Computed values

At the HSE06 hybrid DFT level, interstitial H in a non-crystalline In-Sn-Zn mixed oxide (In:Sn:Zn = 3:1:2 by moles of metal) (mean over 4 sites with 1×In + 1×Zn around each) (remark: a learned potential made the glass; probably too shallow; leaves out levels buried in the valence band) shows a filled Kohn-Sham level of H relative to the conduction band minimum (charge -1) of -1.55 eV.